Computed values

When ScZr3B2C4 [No. 38] is calculated with DFT (LDA) (remark: doubtful: it includes the strain energy of another functional's geometry), the energy of mixing from Sc2BC2 and Zr2BC2 in the I4/mmm structure is -20.85 meV/atom.